Computed values

formula & space group & functional & result & experiment \\
\hline
rutile RhO$_{2}$ & - & DFT (r2SCAN) & mean linear thermal expansivity at 1000 K 5.6 ×10⁻⁶ K⁻¹; mean linear thermal expansivity at 1300 K 5.5 ×10⁻⁶ K⁻¹ & - \\
Ge & - & DFT (r2SCAN) & mean linear thermal expansivity at 1000 K 7.1 ×10⁻⁶ K⁻¹; mean linear thermal expansivity at 1300 K 7.2 ×10⁻⁶ K⁻¹ & - \\
Cu & - & DFT (r2SCAN) & mean linear thermal expansivity at 100 K 9.4 ×10⁻⁶ K⁻¹; mean linear thermal expansivity at 200 K 13.6 ×10⁻⁶ K⁻¹; mean linear thermal expansivity at room temperature 14.7 ×10⁻⁶ K⁻¹; mean linear thermal expansivity at 400 K 15.1 ×10⁻⁶ K⁻¹; mean linear thermal expansivity at 500 K 15.4 ×10⁻⁶ K⁻¹; mean linear thermal expansivity at 700 K 15.6 ×10⁻⁶ K⁻¹ & linear thermal expansion coefficient 16.6 10⁻⁶/K (fcc, 298 K) \\
Ag$_{2}$HgGeS$_{4}$ & I-42m, no. 121 & DFT (r2SCAN) & mean linear thermal expansivity at 1000 K 5.8 ×10⁻⁶ K⁻¹; mean linear thermal expansivity at 1300 K 5.9 ×10⁻⁶ K⁻¹ & - \\
CoNi$_{3}$Si$_{8}$ & Pm-3m, no. 221 & DFT (r2SCAN) & mean linear thermal expansivity at 1000 K 10.9 ×10⁻⁶ K⁻¹; mean linear thermal expansivity at 1300 K 11.0 ×10⁻⁶ K⁻¹ & - \\
α-SrSiO$_{3}$ & - & DFT (r2SCAN) & mean linear thermal expansivity at 100 K 6.5 ×10⁻⁶ K⁻¹; mean linear thermal expansivity at 200 K 9.4 ×10⁻⁶ K⁻¹; mean linear thermal expansivity at room temperature 10.5 ×10⁻⁶ K⁻¹; mean linear thermal expansivity at 400 K 11.1 ×10⁻⁶ K⁻¹; mean linear thermal expansivity at 500 K 11.5 ×10⁻⁶ K⁻¹; mean linear thermal expansivity at 700 K 11.9 ×10⁻⁶ K⁻¹ & - \\
zincblende BeSe & F-43m, no. 216 & DFT (r2SCAN) & mean linear thermal expansivity at 1000 K 10.2 ×10⁻⁶ K⁻¹; mean linear thermal expansivity at 1300 K 10.4 ×10⁻⁶ K⁻¹ & - \\
Y2MgCu2 & P4/mbm & DFT (r2SCAN) & mean linear thermal expansivity at 100 K 10.0 ×10⁻⁶ K⁻¹; mean linear thermal expansivity at 200 K 12.9 ×10⁻⁶ K⁻¹; mean linear thermal expansivity at room temperature 13.7 ×10⁻⁶ K⁻¹; mean linear thermal expansivity at 400 K 14.0 ×10⁻⁶ K⁻¹; mean linear thermal expansivity at 500 K 14.2 ×10⁻⁶ K⁻¹; mean linear thermal expansivity at 700 K 14.5 ×10⁻⁶ K⁻¹ & - \\